Computed values

DFT-HSE06 gives RbNa2InBr6 in #146 a calculated E_g of 3.94 eV.
DFT-r2SCAN predicts that VRh2Cu in #123 has a calculated E_g of 0.00 eV.